Simulation summary

[r²SCAN (VASP, relaxed)] wide sample 1 of the Si0.5Ge0.5/amorphous Ti0.50(Si,Ge)0.50 interface with Sb in place of Si at site 1 of layer 2 (surrounded by 3 Ge and 1 Si): E_seg (bulk → site) = -0.934 eV, ΔΦBn = -0.173 eV, volume change on adding the dopant = 7.37 Å^3
[HSE06 + spin-orbit coupling] sample 1 of Si0.5Ge0.5 contacted by amorphous Ti0.62(Si,Ge)0.38 with the Si atom at site 1 of plane 3 (adjacent to 2 Ge and 2 Si) replaced by B: E_seg (bulk → site) = -0.334 eV, ΔΦBn = 0.471 eV
[r²SCAN (VASP, relaxed)] Si-site S at the junction of amorphous Ti0.33Si0.67 with Si (sample no. 3, layer 1, site no. 2, local environment: 1 Ti, 4 Si): E_seg (bulk → site) = -1.97 eV, ΔΦBn = -0.373 eV, volume change on adding the dopant = -2.34 Å^3
[r²SCAN (our DFT code, on VASP's structure)] substitutional Ga on Si site 6 (7 Ti neighbors) in the amorphous Ti0.50Si0.50 contact film on Si (sample 15): E_seg (bulk → site) = -0.185 eV, ΔΦBn = -0.0452 eV